{"compound": "Al12Mo2Nb", "space_group": "Cm, monoclinic", "method": "SevenNet-l3i5 (machine-learned potential)", "vt (polycrystal) [km s⁻¹]": 3.051, "elastic Debye temperature θD [K]": 401.6}
{"compound": "Bi3In3S5Se3", "space_group": "P1, triclinic", "method": "PET-OMAD-S (machine-learned potential)", "vt (polycrystal) [km s⁻¹]": 1.362, "elastic Debye temperature θD [K]": 151.8}